First-principles data

YScRu3Ni in R3m was studied in MACE-MPA-0 (machine-learned potential), where its enthalpy of mixing ΔH_mix from the R-3m end members Sc2Ru3Ni and Y2Ru3Ni equals 8.614 meV/atom. Within PBEsol, neutral oxygen in an interstitial position (O_i) in Ti7CuAl6 in P2/m (28-atom host supercell, chemical potentials taken from the elemental phases) is found to have an E_form of -3.73 eV. Within SevenNet-l3i5 (machine-learned potential), a neutral sulfur vacancy defect (Vac_S) (site 1 of 4) in Zn4S2SeTe in P3m1 (48-atom host supercell, chemical potentials taken from the elemental phases) is found to have an E_form of 3.22 eV. The (100) surface of Pd3Se2 in Cmcm (5.4 Å slab) was studied in LDA (remark: doubtful), where its electronic DOS in a window of about ±0.2 eV centered on the Fermi energy equals 0.482 states/eV per atom.